{"compound": "O-site vacancy in a low-density amorphous InGaZnO4 model (5.24 g/cm³)", "system": "site-averaged", "method": "HSE06 (relaxed in HSE06)", "remark": "a learned potential made the glass; probably too shallow; leaves out levels buried in the valence band, so may be too shallow", "occupied Kohn–Sham defect level relative to the CBM, q = 0 [eV]": -1.76}